Compound	Symmetry	Case	Theory	Remark	Result
Ba-doped brookite TiO$_2$ (1 Ba on Ti sites and 1 oxygen vacancy per 16 f.u.)	-	most stable configuration found, fully relaxed cell	HSE06 on r2SCAN+rVV10 geometries	the same calculation in r2SCAN+rVV10 missed its lab check; the rutile cell is partly reconstructed; the rutile cell can't hold a distortion that may lower it; the brookite cell is partly reconstructed; these methods wrongly put other TiO2 phases below rutile; the brookite cell's phonons weren't tested	energy relative to rutile -64.9 meV per formula unit
Ge(100)-(2×1) with H-Ge-Ge-H surface dimers (one H per dimer atom)	-	reaction Ge-H* + GeH4 → Ge-GeH3* + H2, supercell area 1.28 nm², p$_{gas}$ = 10 Pa	transition-state theory on ωB97M-V//r2SCAN+rVV10	r2SCAN+rVV10 missed its lab check on sticking probabilities; other bonds change too	log10 of the site-normalised net rate (s⁻¹) at 150 °C, parallel reactions not considered -22.5; log10 of the site-normalised net rate (s⁻¹) at 250 °C, parallel reactions not considered -17.7; log10 of the site-normalised net rate (s⁻¹) at 350 °C, parallel reactions not considered -14.5; log10 of the site-normalised net rate (s⁻¹) at 450 °C, parallel reactions not considered -12.1
amorphous Si3N4 with 4.3 NH2 and 4.3 NH per nm²	-	MoO2Cl2 adsorbed on a full inhibitor layer of benzotriazole (bound by benzotriazole + NH2* → C6H4N3* + NH3; 3.4 per nm²), less one molecule per cell,, 1.16 nm² cell	r2SCAN+rVV10	not checked against measurements; one patch of a glass that a learned potential made; the slab has a lower form	energy of molecular adsorption, with negative values meaning bound -1.20 eV
Ta(CH$_3$)(NH)Cl$_2$ adsorbed on the nitrogen-terminated (10-11) face of epsilon-phase TaN	-	-	r2SCAN+rVV10//rev-vdW-DF2	the same calculation in rev-vdW-DF2 missed its lab check; some starts fell apart, so it may be short-lived	formation energy w.r.t. Ta(s) + CH$_4$(g) + HCl(g) + NH$_3$(g) + H$_2$(g) -5.87 eV
orthorhombic MoN (molybdenum mononitride)	Pnma, orthorhombic	Si diffusing by the vacancy mechanism, on the Mo site, paired with a V_Mo, axes b < c < a	r²SCAN	not checked against measurements; the perfect host can distort, which makes this less sure; a structure wasn't relaxed in its final electronic state; may not be converged with the cell's size	vacancy–solute binding energy, positive for attraction 1.55 eV
gas-phase dissociative ionization e⁻ + RhMe(CO) → Rh(CO)⁺ + CH3 + 2 e⁻	-	-	ωB97M-V//ωB97X-D3(BJ)	not checked against measurements; unsure, as CCSD(T) disagrees	thermodynamic energy threshold E$_{thr}$ at 0 K 9.81 eV
reaction Si(CH3)3(N(C(CH3)(NCH3))(CH3))* → Si(CH3)2(N(C(CH3)(NCH3))(CH3))* + CH3* on Ir(111)	-	-	r2SCAN+rVV10//rev-vdW-DF2	not checked against measurements	ΔE$_{rxn}$ (species adsorbed separately) -1.21 eV
oxygen vacancy (V_O) close to the interface between amorphous HfO$_2$ and amorphous InGa$_3$Zn$_2$O$_8$	-	site in the amorphous HfO$_2$ film, 3.0 Å off interface 2, CN = 3 (Hf), electron chemical potential at the a-InGa$_3$Zn$_2$O$_8$ VBM, with respect to O$_2$ molecules	HSE06	one site in one model; not checked against measurements	E^f (q = +1) 2.48 eV; E^f (q = 0) 6.23 eV
isolated system of two neutral molybdenum atoms	-	minimum-energy electronic state among those found	scalar-relativistic r2SCAN	-	energy of the highest occupied orbital at an internuclear distance of 1.3 Å -3.73 eV; energy of the highest occupied orbital at an internuclear distance of 1.4 Å -3.83 eV; energy of the highest occupied orbital at an internuclear distance of 1.5 Å -3.95 eV; energy of the highest occupied orbital at an internuclear distance of 1.6 Å -4.09 eV; energy of the highest occupied orbital at an internuclear distance of 1.8 Å -4.45 eV; energy of the highest occupied orbital at an internuclear distance of 2 Å -4.74 eV
clean surface of InGaZnO$_4$ in the amorphous phase	-	F atom (bonded to C; F-C 1.34 Å; one of 3 alike) of intact adsorbed hexafluoroacetylacetone (enol), 0.86 nm⁻² coverage	r2SCAN ΔSCF on r2SCAN+rVV10 geometries	its lab check passed, but had no case like this; one small patch, and a learned potential made the glass; at best metastable, as a reacted form is lower; a bond of the surface opens	binding energy E$_b$ of the fluorine 1s level with respect to the vacuum level of the surface without adsorbates (calibrated to one measured line) 693.57 eV
atomic carbon incorporated interstitially just below the Si-terminated (011) facet of PtSi	-	axes b < a < c, 1.3 C atoms/nm², most stable site 2.37 to 4.73 Å deep	rev-vdW-DF2	this method missed its lab check on pure metals	carbon absorption energy from CH$_4$ gas with release of 2 H$_2$ to the gas phase (positive = endothermic) 4.24 eV; ΔE relative to on-surface C 0.88 eV
the gas-phase reaction Ni(CH2CHCH2)Cp → NiCp + CH2CHCH2	-	-	CCSD(T)//PBE0-D3(BJ)	not checked against measurements; a large T1 diagnostic; the program warned about an electronic state	reaction enthalpy at 298 K 358.6 kJ mol⁻¹